Relaxed structures from a DFT study of the aqueous cleavage of the Zr-O bond of Zr(OH)3-OZr(OH)3 (a cluster model of ZrO2) by HF; no further explicit waters

They can include metastable forms and fragments. Learned potentials proposed many of the starting structures.

The reactants' complex (1 F, 7 H, 7 O and 2 Zr atoms, singlet), relaxed in B3LYP-D4 in a continuum of water:
17
pbc="F F F"
O -1.047 -1.538 1.836
Zr 0.511 -1.934 0.702
O 2.073 -2.571 1.771
O 0.112 -3.347 -0.649
O 1.02 -0.268 -0.246
Zr 0.441 1.403 -1.046
O 1.949 2.692 -0.961
O -1.144 2.07 0.089
O -0.15 1.176 -2.918
F -2.273 0.911 1.84
H -1.531 -0.687 1.891
H 2.237 -2.389 2.707
H -0.768 -3.631 -0.939
H 2.139 3.389 -1.607
H -1.567 2.924 -0.096
H -0.213 0.369 -3.45
H -1.787 1.43 1.075

The products' complex (1 F, 7 H, 7 O and 2 Zr atoms, singlet), relaxed in B3LYP-D4 in a continuum of water:
17
pbc="F F F"
O 0.936 0.869 -1.767
Zr -0.934 1.026 -1.055
O -2.151 1.938 -2.314
O -1.574 -0.789 -0.665
O -0.745 1.996 0.694
Zr 1.377 -1.3 1.585
O -0.168 -2.463 1.036
O 2.315 -0.772 -0.055
O 0.56 0.291 2.382
F 2.633 -2.173 2.831
H 1.241 1.076 -2.662
H -2.959 1.61 -2.735
H -1.141 -1.454 -0.078
H -0.064 -3.354 0.667
H 1.911 -0.184 -0.742
H 0.07 0.97 1.853
H -1.306 2.713 1.025

An intermediate (1 F, 7 H, 7 O and 2 Zr atoms, singlet), relaxed in B3LYP-D4 in a continuum of water:
17
pbc="F F F"
O 2.077 -0.608 -0.196
Zr 1.069 -0.507 1.557
O 1.885 0.774 2.824
O 0.934 -2.344 2.326
O -0.713 0.03 0.969
Zr -1.656 0.702 -0.645
O 0.074 -0.217 -1.885
O -0.962 2.469 -1.271
O -2.766 -0.514 -1.796
F -3.263 1.413 0.303
H 2.944 -0.212 -0.372
H 1.573 1.634 3.139
H 1.305 -2.632 3.173
H 0.913 -0.367 -1.355
H -0.847 2.748 -2.191
H -2.459 -1.322 -2.231
H -0.108 -1.049 -2.348

An intermediate (1 F, 7 H, 7 O and 2 Zr atoms, singlet), relaxed in B3LYP-D4 in a continuum of water:
17
pbc="F F F"
O 3.186 -1.341 -0.305
Zr 1.456 -0.77 0.427
O 0.263 -2.285 0.864
O 1.583 0.472 1.957
O 0.357 0.299 -0.943
Zr -1.79 0.951 -0.535
O -1.794 1.566 -2.45
O -2.19 -0.989 -0.255
O -0.955 1.947 0.986
F -3.645 1.592 -0.138
H 4.093 -1.11 -0.056
H 0.425 -3.237 0.783
H 1.303 0.329 2.873
H -1.233 2.266 -2.814
H -1.503 -1.582 0.106
H -0.109 1.682 1.39
H 0.553 0.21 -1.89

An intermediate (1 F, 7 H, 7 O and 2 Zr atoms, singlet), relaxed in B3LYP-D4 in a continuum of water:
17
pbc="F F F"
O 0.358 3.253 -0.988
Zr 0.199 1.726 0.228
O 1.626 1.627 1.582
O -1.523 1.668 1.211
O 0.218 -0.027 -0.852
Zr -0.335 -2.099 -0.119
O 1.54 -2.218 0.598
O -1.787 -1.165 0.872
O -0.509 -2.616 -2.051
F -0.848 -3.903 0.589
H 1.081 3.859 -1.206
H 2.584 1.651 1.435
H -2.31 2.199 1.016
H 2 -1.449 0.966
H -1.863 -0.206 1.049
H -1.167 -2.248 -2.658
H 0.737 -0.053 -1.672
